Computed values

According to DFT-r2SCAN, AsLa<sub>7</sub>N<sub>5</sub> [Cmcm, No. 63] has a density of states at the Fermi level of 0.28 per eV per atom.